{"formula": "AgNi₂Co₃", "sg": "P4/mmm", "xc": "OFR2", "total magnetic moment per atom [μB per atom]": 1.1}